PBEsol predicts that the neutral As self-interstitial (Asᵢ) in tetragonal In₂NAs (P-4m2) (32-atom cell, from the pure elements) has a formation energy of 0.82 eV.